crystal	space group	case	functional	result
V<sub>2</sub>MoFe	P4/mmm	-	hybrid DFT (HSE06)	density of states within about 0.4 eV of the Fermi level 0.342 states/eV per atom
CdSiN<sub>2</sub>	Pna2<sub>1</sub>	(010)-oriented surface, slab thickness = 10.0 Å	HISS	calculated smallest direct gap 3.615 eV
In<sub>3</sub>Ga<sub>2</sub>As<sub>2</sub>Sb<sub>3</sub>	F222	Cd<sub>In</sub> center (next to 4 As), on 1 of 9 sublattice sites	r2SCAN+D4	substitution energy 0.8 eV
Ta2NbMoB4	Amm2	neutral B vacancy (site 3 of 3), 24-atom cell, from the pure elements	DFT-PBEsol	defect formation energy 2.3 eV